Computed values

When Ru(OH)F4* → RuF4* + OH* on Ru(0001) is calculated with r2SCAN+rVV10//rev-vdW-DF2 (remark: the same calculation in rev-vdW-DF2 missed its lab check), the ETS − EIS, with the adsorbed reactant as initial state is 0.42 eV.